Computed values

CsTiF$_{4}$ in P4/nmm by r2SCAN+U → density of states effective mass for electrons 25 m_e, conduction band effective density of states N$_{c}$ at 300 K 3.1e+21 per cm³, energy offset of the next same-spin conduction band 0.00 eV, effective mass of a hole (m*$_{h}$) 16 m_e, valence-band density-of-states effective mass 15 m_e, effective density of states for holes at T = 300 K 1.5e+21 per cm³
BaSrPtO$_{3}$ in C2/m by r2SCAN → density of states effective mass for electrons 2.2 m_e, conduction band effective density of states N$_{c}$ at 300 K 8.1e+19 per cm³, gap to the next-higher conduction band 0.07 eV, effective mass of a hole (m*$_{h}$) 2.0 m_e, valence-band density-of-states effective mass 3.9 m_e, effective density of states for holes at T = 300 K 2e+20 per cm³
Na$_{2}$Ag(CO$_{3}$)$_{2}$ in P2$_{1}$/c by r2SCAN → density of states effective mass for electrons 6.5 m_e, conduction band effective density of states N$_{c}$ at 300 K 4.2e+20 per cm³, energy offset of the next same-spin conduction band 0.07 eV, effective mass of a hole (m*$_{h}$) 6.2 m_e, valence-band density-of-states effective mass 5.7 m_e, effective density of states for holes at T = 300 K 3.4e+20 per cm³
Sr$_{4}$CaTe$_{5}$ in I4/mmm by r2SCAN+rVV10 → density of states effective mass for electrons 0.85 m_e, conduction band effective density of states N$_{c}$ at 300 K 2e+19 per cm³, gap to the next-higher conduction band 0.08 eV, effective mass of a hole (m*$_{h}$) 0.67 m_e, valence-band density-of-states effective mass 1.2 m_e, effective density of states for holes at T = 300 K 3.4e+19 per cm³